DFT results

When Fe21O23 (P1, No. 1) is calculated with r2SCAN+U, the incompressibility is 161 GPa.

When Co3Ru (P-6m2, No. 187) is calculated with r²SCAN, the incompressibility is 241 GPa.

When Ce2Y2O7 (Fd-3m) is calculated with r²SCAN, the incompressibility is 146 GPa.

We ran r²SCAN on YMn15Ni16 (Fm-3m) and found that its incompressibility is 143 GPa.

When GeSiS3 (P2_1/c, No. 14) is calculated with r²SCAN, the incompressibility is 14 GPa.

We ran r2SCAN+rVV10 on NaSn2Te3 (C2/m) and found that its incompressibility is 40 GPa.

We ran r²SCAN on ThSnPo (I4/mmm, No. 139) and found that its incompressibility is 69 GPa.

When breithauptite (NiSb) (P63/mmc) is calculated with r²SCAN, the incompressibility is 125 GPa.

When ordered Bi2Te0.5S2.5 (Cm, No. 8) is calculated with r2SCAN+rVV10, the incompressibility is 31 GPa.

We ran r²SCAN on Nb3N2 (Immm) and found that its incompressibility is 276 GPa.

When Nb4MoSn2Si (I4/mcm, No. 140) is calculated with r²SCAN, the incompressibility is 179 GPa.

We ran r²SCAN on Ca3PtZn2 (Pnma, No. 62) and found that its incompressibility is 39 GPa.

When PbS3 (P2_1/m, No. 11) is calculated with r²SCAN, the incompressibility is 13 GPa.

We ran r²SCAN on FeSn4 (P4/mmm, No. 123) and found that its incompressibility is 60 GPa.

When Ga3O3N (Imm2, No. 44) is calculated with r²SCAN, the incompressibility is 212 GPa.

We ran r²SCAN on Sc5TaC4 (C2/m) and found that its incompressibility is 132 GPa.

When SrCaAl4O8 (P2_1, No. 4) is calculated with r²SCAN, the incompressibility is 81 GPa.

When InGa2AlO6 (C2/c, No. 15) is calculated with r²SCAN, the incompressibility is 182 GPa.

When RbInO (C2/m, No. 12) is calculated with r2SCAN+rVV10, the incompressibility is 28 GPa.

We ran r²SCAN on Zr2PbN (P63/mmc) and found that its incompressibility is 136 GPa.

When YHTe (P-6m2, No. 187) is calculated with r²SCAN, the incompressibility is 73 GPa.

We ran LDA on Nb3N (Pnma, No. 62) and found that its incompressibility is 223 GPa.

We ran r²SCAN on Cu2GeTe3 (Cc, No. 9) and found that its incompressibility is 55 GPa.

We ran r2SCAN+U on Sr2Mn(PO4)(P2O7) (P2_1/c, No. 14) and found that its incompressibility is 68 GPa.

We ran r²SCAN on B2 AuCd (Pm-3m, No. 221) and found that its incompressibility is 107 GPa.

When La6Rh3Au (P2_1/m, No. 11) is calculated with r²SCAN, the incompressibility is 46 GPa.

When HgSnSbP (Cc, No. 9) is calculated with r2SCAN+rVV10, the incompressibility is 54 GPa.

We ran r2SCAN+rVV10 on ordered Mg0.25Zn0.75Te (I-42m, No. 121) and found that its incompressibility is 48 GPa.

When CuSn2Sb3 (R3m, No. 160) is calculated with r2SCAN+rVV10, the incompressibility is 65 GPa.

We ran r²SCAN on BaSrMo2O6 (Fm-3m) and found that its incompressibility is 188 GPa.

When La2AuSi3 (Fmmm, No. 69) is calculated with r²SCAN, the incompressibility is 97 GPa.

When Cu2ZnSnTeSe3 (Cm) is calculated with r2SCAN+rVV10, the incompressibility is 64 GPa.